DFT results

- decomposition of surface-bound CH₃CH₂CH₂CH₂ to surface-bound CH₃CH₂CHCH₂ and hydrogen adatom on Ru(0001): r2SCAN+rVV10//rev-vdW-DF2 (remark: the same calculation in rev-vdW-DF2 missed its lab check) E_TS − E_IS, with the adsorbed reactant as initial state 0.09 eV